- Ta(110) (clean surface), ordered monolayer of the sulfonic acid C10H5F17O3S (R-SO3H → RSO3* + ½ H2, R = 1H,1H,2H,2H-perfluorodecyl), 3.72 molecules per nm², 2 per cell: r2SCAN+rVV10 on rev-vdW-DF2 geometries (remark: not checked against measurements) grafting energy per molecule from the vapour onto the ungrafted surface (favourable when negative) -3.57 eV, surface work function prior to functionalisation 5.01 eV